According to PBEsol on r²SCAN+rVV10 geometries, a freestanding HfO2 membrane with (100) faces and 6 cation layers, derived from the polar oIII polymorph (Pca2_1) (c as the polar axis, adsorbate-free 1×2 supercell of area 51 Å² containing 2 Sm_Hf and 1 V_O, dopants in the second cation layer from the surface) (remark: not checked against measurements) has an E_sol(Sm), bixbyite Sm2O3 consumed, monoclinic HfO2 released of 0.520 eV per Sm and a ΔE_vac(doped) − ΔE_vac(undoped) with ΔE_vac taken as dopant-side face minus far face of -0.62 eV.